Calculated properties

formula	symmetry	theory	result
C16H11NO2	P-1	r2SCAN+rVV10	theoretical smallest direct band-gap energy Eg,dir 1.94 eV
CuCo2La	R3m, No. 160	DFT-r2SCAN	number of electrons in occupied 3d states per Cu atom 9.7; occupied Cu 3d band centre relative to EF -3.30 eV
CrCd2Rb3Cl9	C2/m, No. 12	DFT-HSE06	theoretical smallest direct band-gap energy Eg,dir 2.23 eV
V3RbO8	P2_1/m, No. 11	DFT-r2SCAN	elastic constant C44 3.6 GPa; elastic constant C55 12.8 GPa; elastic constant C66 43.6 GPa; elastic constant C15 7.4 GPa; elastic constant C25 5.9 GPa; elastic constant C35 6.2 GPa
Y4SnSbTe2	P2/m	r2SCAN+rVV10	unscreened plasma frequency 3.58 eV; RMS Fermi velocity 7.68 ×10⁵ m/s; electrical resistivity times electron MFP 29.8 ×10⁻¹⁶ Ω m²; plasma frequency along the direction where it is lowest 3.51 eV; largest principal value of ωp 3.64 eV; product of resistivity and electron mean free path along the most favourable axis 29.2 ×10⁻¹⁶ Ω m²
AuLaSrSe2S	Cmcm, No. 63	r2SCAN with spin–orbit coupling	r2SCAN Eg w/ SOC 1.57 eV
CuPd2Sc3	P4/mmm, No. 123	DFT-r2SCAN	enthalpy of formation -0.70 eV/atom
Cu2MgP2O8	P1, No. 1	r2SCAN+U	number of electrons in occupied 3d states per Cu atom 9.2; occupied Cu 3d band center relative to the valence band maximum -3.44 eV; number of electrons in occupied 3p states per P atom 1.0; occupied P 3p band center relative to the valence band maximum -5.49 eV; number of electrons in occupied 2p states per O atom 5.1; occupied O 2p band center relative to the valence band maximum -3.28 eV